Task: estimate the LDA result for Fe2Co (Fmmm).
Answer: magnetic moment per atom 2.1 μB per atom

Task: estimate the PBE result for rocksalt indium nitride (Fm-3m).
Answer: bulk elastic modulus 155 GPa
Experimentally, it has a bulk modulus of 170 GPa (rocksalt).